When NbAlSr$_{3}$O$_{7}$ in I4mm (+1% biaxial strain in the (001) plane, other dimensions held) is calculated with DFT-PBEsol, the E$_{strain}$ is 2.683 meV atom⁻¹ and the direction-averaged in-plane stress σ$_{ip}$ (positive for tension) is 3.471 GPa.

When CuBa in P6$_{3}$/mmc (+3.6% biaxial strain in the (11-20) plane) is calculated with PET-MAD-S 1.6 (machine-learned potential), the E$_{strain}$ is 9.811 meV atom⁻¹ and the direction-averaged in-plane stress σ$_{ip}$ (positive for tension) is 1.180 GPa.

When Cu$_{2}$AgPd in P4/mmm (-1.5% biaxial strain in the (001) plane) is calculated with SevenNet-0 (machine-learned potential), the E$_{strain}$ is 1.550 meV atom⁻¹ and the direction-averaged in-plane stress σ$_{ip}$ (positive for tension) is -1.234 GPa.

When TiSnSr$_{2}$O$_{6}$ in Fm-3m (+2.4% uniaxial strain along [110], other dimensions held) is calculated with PET-OMAD-S+D3(BJ) (machine-learned potential), the E$_{strain}$ is 6.507 meV atom⁻¹ and the longitudinal stress in uniaxial tension (+) or compression (−) is 6.854 GPa.

When CsPbCl$_{3}$ (cesium lead chloride) in R3m (+1% biaxial strain in the (0001) plane) is calculated with SevenNet-l3i5 (machine-learned potential) (remark: doubtful), the E$_{strain}$ is 0.581 meV atom⁻¹ and the direction-averaged in-plane stress σ$_{ip}$ (positive for tension) is 0.247 GPa.

We ran PET-OMAD-S (machine-learned potential) on NbW2Mo2Si10 in Fmmm (+1.6% biaxial strain in the (100) plane) and found that its E$_{strain}$ is 10.34 meV atom⁻¹ and its direction-averaged in-plane stress σ$_{ip}$ (positive for tension) is 7.338 GPa.

When Bi$_{3}$SbS$_{2}$Te$_{4}$ in Cm (+3.38% shear strain between [100] and [010]) is calculated with DFT (LDA), the E$_{strain}$ is 2.951 meV atom⁻¹ and the shear stress τ is 0.932 GPa.

When L12 InAg$_{3}$ (+1% uniaxial strain along [001]) is calculated with MACE-MPA-0 (machine-learned potential), the E$_{strain}$ is 0.185 meV atom⁻¹ and the longitudinal stress in uniaxial tension (+) or compression (−) is 0.321 GPa.

When CuHFCl in R3m (+1% biaxial strain in the (0001) plane) is calculated with PET-MAD-S 1.6+D3(BJ) (machine-learned potential), the E$_{strain}$ is 0.954 meV atom⁻¹ and the direction-averaged in-plane stress σ$_{ip}$ (positive for tension) is 0.920 GPa.

When MgZn2HgSe4 in Pmm2 (-1% biaxial strain in the (001) plane) is calculated with MACE-MPA-0 (machine-learned potential), the E$_{strain}$ is 0.824 meV atom⁻¹ and the direction-averaged in-plane stress σ$_{ip}$ (positive for tension) is -0.508 GPa.

When Sn$_{2}$Ge$_{5}$Se$_{7}$ in C2/m (-1% uniaxial strain along [001]) is calculated with DFT-PBEsol, the E$_{strain}$ is 0.455 meV atom⁻¹ and the longitudinal stress in uniaxial tension (+) or compression (−) is -0.586 GPa.

We ran PET-OMat-S+D3(BJ) (machine-learned potential) on a freestanding sheet of WSSe (-1% biaxial strain in its plane) and found that its E$_{strain}$ is 3.016 meV atom⁻¹ and its avg. in-plane σ$_{2D}$ (tension > 0) is -1.629 N/m.

When Al$_{2}$Ga$_{4}$P$_{3}$Sb$_{3}$ in P-4m2 (+2.4% uniaxial strain along [110], other dimensions held) is calculated with SevenNet-0 (machine-learned potential), the E$_{strain}$ is 3.222 meV atom⁻¹ and the longitudinal stress in uniaxial tension (+) or compression (−) is 1.715 GPa.

When ordered Ge$_{0.5}$Si$_{2.5}$N$_{4}$ in I-4 (+2% biaxial strain in the (001) plane) is calculated with GFN1-xTB (tight binding), the E$_{strain}$ is 7.813 meV atom⁻¹ and the direction-averaged in-plane stress σ$_{ip}$ (positive for tension) is 5.849 GPa.

We ran DFT-PBEsol on WN2 in P-6m2 (+1% uniaxial strain along [1-100]) and found that its E$_{strain}$ is 1.517 meV atom⁻¹ and its longitudinal stress in uniaxial tension (+) or compression (−) is 5.213 GPa.

We ran DFT-PBE on ordered Mg$_{0.5}$Zn$_{0.5}$ in P6$_{3}$/mmc (-1.2% uniaxial strain along [0001]) (remark: doubtful) and found that its E$_{strain}$ is 0.553 meV atom⁻¹.